Computed values

Task: estimate the r2SCAN+rVV10 result for a (100)-oriented Sn4Ag3Se8 surface in C2/m, monoclinic.
Answer: E_vac − EF 4.9 eV

Task: estimate the r2SCAN+rVV10 result for a (01-12)-oriented Mo3N2 surface in R-3m, rhombohedral.
Answer: E_vac − EF 4.4 eV

Task: estimate the r2SCAN meta-GGA result for a (111)-oriented Pd3Mo2 surface in C2/m, monoclinic.
Answer: E_vac − EF 4.7 eV

Q: What does r2SCAN meta-GGA give for a (210)-oriented RhScGe surface in Pnma, orthorhombic?
A: The E_vac − EF is 4.2 eV.

Q: What does r2SCAN meta-GGA give for a (201)-oriented Nb5ZrC5 surface in C2/m, monoclinic?
A: The E_vac − EF is 3.3 eV.

Q: What does r2SCAN meta-GGA give for a (210)-oriented Tl3Ho2 surface in P4/m, tetragonal?
A: The E_vac − EF is 3.6 eV.

Q: What does r2SCAN meta-GGA give for a (110)-oriented Pt2YSi surface in Pnma, orthorhombic?
A: The E_vac − EF is 4.1 eV.

Task: estimate the r2SCAN meta-GGA result for a (221)-oriented L12 Pt3Cr surface.
Answer: E_vac − EF 5.0 eV